| crystal | symmetry | case | theory | result |
|---|---|---|---|---|
| Ti3Ta3N7 | R3 | wavelength: 633, thickness: 10 | PBEsol | volume-normalized absorption cross-section of a small spherical particle in water, averaged over λ = 400–700 nm 31.0 μm² per μm³; volume-normalized absorption cross-section of a small spherical particle in water, averaged over λ = 700–1350 nm 3.1 μm² per μm³; avg. imaginary dielectric constant from band-to-band transitions (800–2500 nm) 68.0 |
| K2Cd17 | R-3m | wavelength: 633, thickness: 10 | PBEsol | volume-normalized absorption cross-section of a small spherical particle in water, averaged over λ = 400–700 nm 10.6 μm² per μm³; volume-normalized absorption cross-section of a small spherical particle in water, averaged over λ = 700–1350 nm 2.0 μm² per μm³; avg. imaginary dielectric constant from band-to-band transitions (800–2500 nm) 68.1 |
| Ta2Zn3Al14Ge | R-3m | - | r2SCAN | volume-normalized absorption cross-section of a small spherical particle in water, averaged over λ = 400–700 nm 6.2 μm² per μm³ |
| ZrTaC2 | R-3m | wavelength: 633, thickness: 10 | PBEsol | volume-normalized absorption cross-section of a small spherical particle in water, averaged over λ = 400–700 nm 12.2 μm² per μm³; volume-normalized absorption cross-section of a small spherical particle in water, averaged over λ = 700–1350 nm 12.6 μm² per μm³; avg. imaginary dielectric constant from band-to-band transitions (800–2500 nm) 15.1 |
| Ho5CuBi3 | P63/mcm | wavelength: 633, thickness: 10 | r2SCAN | volume-normalized absorption cross-section of a small spherical particle in water, averaged over λ = 400–700 nm 12.8 μm² per μm³; volume-normalized absorption cross-section of a small spherical particle in water, averaged over λ = 700–1350 nm 8.2 μm² per μm³; avg. imaginary dielectric constant from band-to-band transitions (800–2500 nm) 23.4 |
| Mg2RhAg | Fm-3m | wavelength: 633, thickness: 10 | PBEsol | volume-normalized absorption cross-section of a small spherical particle in water, averaged over λ = 400–700 nm 23.7 μm² per μm³; volume-normalized absorption cross-section of a small spherical particle in water, averaged over λ = 700–1350 nm 5.1 μm² per μm³; avg. imaginary dielectric constant from band-to-band transitions (800–2500 nm) 20.2 |
| YTe3 | Cmcm | wavelength: 633, thickness: 10 | r2SCAN+rVV10 | volume-normalized absorption cross-section of a small spherical particle in water, averaged over λ = 400–700 nm 22.4 μm² per μm³; volume-normalized absorption cross-section of a small spherical particle in water, averaged over λ = 700–1350 nm 1.8 μm² per μm³; avg. imaginary dielectric constant from band-to-band transitions (800–2500 nm) 16.6 |
| Y2ZrIr | Pnma | wavelength: 633, thickness: 10 | r2SCAN | volume-normalized absorption cross-section of a small spherical particle in water, averaged over λ = 400–700 nm 17.1 μm² per μm³; volume-normalized absorption cross-section of a small spherical particle in water, averaged over λ = 700–1350 nm 5.5 μm² per μm³; avg. imaginary dielectric constant from band-to-band transitions (800–2500 nm) 35.2 |
| Ho5In3Al | P63/mcm | wavelength: 633, thickness: 10 | PBEsol | volume-normalized absorption cross-section of a small spherical particle in water, averaged over λ = 400–700 nm 22.8 μm² per μm³; volume-normalized absorption cross-section of a small spherical particle in water, averaged over λ = 700–1350 nm 4.9 μm² per μm³; avg. imaginary dielectric constant from band-to-band transitions (800–2500 nm) 47.6 |
| Ca4ZrN3 | P21/m | wavelength: 633, thickness: 10 | r2SCAN | volume-normalized absorption cross-section of a small spherical particle in water, averaged over λ = 400–700 nm 15.2 μm² per μm³; volume-normalized absorption cross-section of a small spherical particle in water, averaged over λ = 700–1350 nm 13.4 μm² per μm³; avg. imaginary dielectric constant from band-to-band transitions (800–2500 nm) 5.6 |
| TbAu3In2 | P63/mmc | wavelength: 633, thickness: 10 | PBEsol | volume-normalized absorption cross-section of a small spherical particle in water, averaged over λ = 400–700 nm 13.9 μm² per μm³; volume-normalized absorption cross-section of a small spherical particle in water, averaged over λ = 700–1350 nm 2.8 μm² per μm³; avg. imaginary dielectric constant from band-to-band transitions (800–2500 nm) 52.4 |
| niobium monophosphide | I41md | - | r2SCAN | volume-normalized absorption cross-section of a small spherical particle in water, averaged over λ = 400–700 nm 10.5 μm² per μm³ |
| ordered In0.5Al0.5O | R-3m | - | r2SCAN | volume-normalized absorption cross-section of a small spherical particle in water, averaged over λ = 400–700 nm 7.7 μm² per μm³ |